When free holes in bismuth scandium oxide BiScO$_3$ [Pnma, #62] is calculated with HSE06 with spin–orbit coupling, the (S²σ/τ)_max at T = 300 K is 24 ×10¹⁰ W/(m K² s), the (S²σ/τ)_max at T = 600 K is 42 ×10¹⁰ W/(m K² s) and the (S²σ/τ)_max at T = 900 K is 48 ×10¹⁰ W/(m K² s). When Y$_4$CaSi$_3$O$_{13}$ [P6$_3$, #173] (evaluated at temperature T = 300 K) is calculated with r²SCAN, the median mean free path of heat-carrying phonons is 4.0 nm, the median v$_g$ (heat carriers) is 2.7 km/s and the thermal-conductivity-weighted median phonon lifetime is 1.5 ps. We ran r²SCAN+U on the calcium cobalt fluoride CaCoF$_6$ [R$\bar{3}$, #148] (evaluated at temperature T = 300 K) and found that its cutoff frequency for 50% of the phonon heat transport in 100 nm grains is 45 cm⁻¹ and its cutoff frequency for 90% of the phonon heat transport in 100 nm grains is 236 cm⁻¹. We ran HSE on free holes in rubidium samarium sulfide RbSmS$_2$ [R$\bar{3}$m, #166] and found that its Seebeck coefficient (1e+18 cm⁻³ doping, 600 K) is 662 uV/K, its Seebeck coefficient (1e+19 cm⁻³ doping, 600 K) is 464 uV/K, its Seebeck coefficient (1e+20 cm⁻³ doping, 600 K) is 271 uV/K and its Seebeck coefficient (1e+21 cm⁻³ doping, 600 K) is 115 uV/K.